## missing In atom near the Al2O3/InP(001) interface, In-terminated on the InP side, 9.4 Å into the InP from interface 2, the lower cation-terminated (001) face of InP against Al2O3, at a site bonded to 4 P
r2SCAN results
remark: one site in one model; one charge is only metastable; the defect moves or rebonds away from this site; the same calculation in HSE06 missed its lab check
ε(0/-1) − E_VBM, InP: 1.02 eV